First-principles data

1. amorphous Si93Zr7 oxynitride with 82% N: r2SCAN+rVV10 (remark: a learned potential made the glass) mass density 3.194 g cm⁻³, tensile modulus 218 GPa, avg. CN of cations 4.13, average distance between bonded atoms 1.772 Å, formation energy -1.39 eV per atom
2. amorphous Al64Y36 oxide: r2SCAN+rVV10 (remark: a learned potential made the glass) mass density 3.961 g cm⁻³, tensile modulus 122 GPa, avg. CN of cations 5.13, average distance between bonded atoms 2.026 Å, formation energy -3.46 eV per atom
3. amorphous Ge40Sb20Te40: r2SCAN with HSE06's shift (remark: a learned potential made the glass) RI at 1550 nm 5.048
4. amorphous Si55B45 oxide: r2SCAN (remark: a learned potential made the glass) dielectric constant κ (static) 3.78